{"formula": "Na2C2O4", "sg": "P21/c", "case": "(11-1) surface", "xc": "r2SCAN+rVV10", "surface formation energy [J/m^2]": 0.39}
{"formula": "Sc2GeTe", "sg": "R-3m, No. 166", "xc": "r2SCAN", "volume [Å³/atom]": 23.4}
{"formula": "LiZn3Ga", "sg": "P21/m, No. 11", "case": "(0 0 1) surface plane", "xc": "r2SCAN", "surface formation energy [J/m^2]": 0.75}
{"formula": "LaCuAsO", "sg": "P4/nmm, No. 129", "xc": "HSE06", "computed E_gap [eV]": 0.00}